Simulation summary

crystal, space group, theory, remark, ΔE_f [eV atom⁻¹], lab value
Hg₃Pb₃Se₅Te, P3m1, SG4, -, -0.18, -
Sn₃CdO₄, Pmm2, HSE, doubtful: it includes the strain energy of another functional's geometry, -1.10, -
Zn₃Au, P6₃/mmc, HSE, -, -0.18, Zn3Au (Pm-3n): formation enthalpy = -93.8 kJ/mol (298 K)
In₅B₂AsSb₆, R3m, HSE, -, 0.13, -
ScMgNO, Pmma, r²SCAN+D3(BJ)-ATM, -, -2.46, -
AlAuNb, P6₃/mmc, MACE-MPA-0 (machine-learned potential), -, -0.31, -
Co₅MnSb, P4/mmm, HSE, doubtful, -0.03, -
Co₂ZrAs₂, I4/mmm, r²SCAN, -, -0.48, -
TiTlAuAg₂Te₄, P-42m, LDA, doubtful: it includes the strain energy of another functional's geometry, -0.17, -
Pd3Zn, P-6m2, optB88-vdW, -, -0.30, -
Pt₂NbCd, P4/mmm, GGA-PBEsol, -, -0.56, -
BiSb₃STe₅, R3m, SCAN+rVV10, -, -0.12, -
InBaSi₂Ge, Imm2, GGA-PBEsol, -, -0.18, -
Mg₄BaGe₂Si, P4/mmm, HSE, doubtful: it includes the strain energy of another functional's geometry, -0.40, -
V₃S₂, I4/mmm, HSE06+D3(BJ), -, -0.94, -
SnSiC, Imm2, rMS-RPBEl, -, 0.62, -